DFT results

## Pbcn AlTaO₄(010) with an I4₁md NbAs(101) overlayer
r2SCAN+rVV10 results
remark: this method failed a lab check: work of separation
work of separation: 1.12 J/m²